r2SCAN+rVV10 gives I-42m Cu2HgSiTe4(001) on Fm-3m MgO(100) a work of separation of 0.55 J/m², a shortest distance across of 2.05 Å and an interface dipole of 1.03 eV.
r2SCAN+rVV10 predicts that Nb3B2 (100) covered by Ag3Sn (001) has a work of separation of 2.73 J/m², a shortest distance across of 2.35 Å and a contact potential of 0.45 eV.
r2SCAN+rVV10 predicts that R-3m PdCoO2(01-12) on F-43m InAs(110) (remark: this method failed a lab check: work of separation) has a work of separation of 1.27 J/m².
r2SCAN+rVV10 gives silver aluminum selenide (101) covered by arsenic triselenide (010) a work of separation of 0.29 J/m², a shortest distance across of 2.67 Å and an interface dipole of -0.51 eV.
r2SCAN+rVV10 predicts that Cmcm Hf3AlN(010) on Fm-3m Li2Te(110) (remark: this method failed a lab check: work of separation) has a work of separation of 1.62 J/m².
r2SCAN+rVV10 predicts that P6/mmm YB2(11-20) on I4/mcm Ta2B(001) has a work of separation of 3.56 J/m², a shortest distance across of 2.22 Å and a contact potential of -1.99 eV.
r2SCAN+rVV10 gives cubic cadmium selenide (110) covered by cubic zinc sulfide (110) a work of separation of 0.25 J/m², a shortest distance across of 2.52 Å and an interface dipole of 0.06 eV.
r2SCAN+rVV10 gives strontium nitride iodide (10-14) covered by BiCuS2 (001) a work of separation of 0.85 J/m², a shortest distance across of 1.76 Å and an interface dipole of 1.89 eV.
r2SCAN+rVV10 gives ilmenite-type calcium stannate (0001) covered by tristrontium silicate (110) a work of separation of 1.44 J/m², a shortest distance across of 2.14 Å and an interface dipole of 0.89 eV.
r2SCAN+rVV10 predicts that Pt3Sn (111) on a B-terminated vanadium diboride (0001) substrate has a work of separation of 2.72 J/m², a work of adhesion (at most twice the metal's surface energy) of 2.72 J/m² and a spacing of 2.05 Å.
r2SCAN+rVV10 predicts that tin (100) on a hafnium monosilicide (210) substrate has a work of separation of 1.54 J/m², a work of adhesion (at most twice the metal's surface energy) of 1.19 J/m², a contact angle of 0 degrees and a spacing of 2.35 Å.
r2SCAN+rVV10 predicts that strontium tungstate (112) covered by rhombohedral indium monoselenide (0001) has a work of separation of 0.31 J/m², a shortest distance across of 2.89 Å and an interface dipole of -0.14 eV.
r2SCAN+rVV10 predicts that CuZn (110) on a V-terminated vanadium aluminum carbide (0001) substrate has a work of separation of 4.10 J/m², a work of adhesion (at most twice the metal's surface energy) of 3.23 J/m², a contact angle of 0 degrees and a spacing of 2.18 Å.
r2SCAN+rVV10 predicts that barium bismuthate (10-1) covered by niobium phosphide (101) (remark: this method failed a lab check: work of separation) has a work of separation of 3.21 J/m².
r2SCAN+rVV10 gives tungsten (110) on a quartz-type silica (0001) substrate (remark: this method failed a lab check: a work of adhesion's change between two substrates) a work of separation of 0.32 J/m², a work of adhesion (at most twice the metal's surface energy) of 0.32 J/m² and a contact angle of 157 degrees.
r2SCAN+rVV10 gives calcium cyanamide (01-12) covered by Ti2AlN (0001) (remark: this method failed a lab check: work of separation) a work of separation of 1.53 J/m².
r2SCAN+rVV10 predicts that AgMg (110) on a titanium monosilicide (210) substrate has a work of separation of 1.93 J/m², a work of adhesion (at most twice the metal's surface energy) of 1.93 J/m², a contact angle of 40 degrees and a spacing of 1.95 Å.
r2SCAN+rVV10 gives Pnnm FeP2(001) on I-42m Zr3GeO8(101) a work of separation of 1.87 J/m², a shortest distance across of 1.68 Å and an interface dipole of 0.88 eV.
r2SCAN+rVV10 predicts that Cu2ZnSiTe4 (103) covered by Ti2AlC (0001) (remark: this method failed a lab check: work of separation) has a work of separation of 2.88 J/m².
r2SCAN+rVV10 predicts that Fd-3m Si(100) on I41/a BaMoO4(001) has a work of separation of 0.98 J/m², a shortest distance across of 1.75 Å and an interface dipole of 1.43 eV.
r2SCAN+rVV10 gives P-4m2 AlInP2(100) [zincblende (110)] on Cmcm CsCuO(110) a work of separation of 0.58 J/m², a shortest distance across of 1.78 Å and an interface dipole of 2.69 eV.
r2SCAN+rVV10 gives AlGaAs2 (100) [zincblende (110)] covered by HfIr3 (110) (remark: this method failed a lab check: work of separation) a work of separation of 3.76 J/m².
r2SCAN+rVV10 gives LSO (20-1) covered by calcium cyanamide (01-12) a work of separation of 1.33 J/m², a shortest distance across of 2.19 Å and an interface dipole of -0.61 eV.
r2SCAN+rVV10 predicts that Fm-3m LaTe(100) on Fm-3m TiN(100) has a work of separation of 0.82 J/m², a shortest distance across of 2.55 Å and a contact potential of 0.16 eV.